Simulation summary

According to HSE06 on r2SCAN geometries, Be on Si's site at the 90° Shockley partial in elemental silicon (Si) (space group Fd-3m) (Burgers vector 1/6⟨112⟩, line along ⟨110⟩, glide plane (111), core structure: glide set, with the single-period reconstruction, one defect per 15.4 Å of line) (remark: not checked against measurements) has a ground-state charge of the core-segregated defect with EF at the middle of the band gap of 0.00 e, a thermodynamically stable defect charge state in bulk, midgap Fermi level of -2 e, a (0/-1) transition level above the bulk valence band maximum for the defect at the dislocation core of 0.69 eV, a bulk defect level (0/-1) above Ev of 0.12 eV and a bulk defect level (-1/-2) above Ev of 0.40 eV.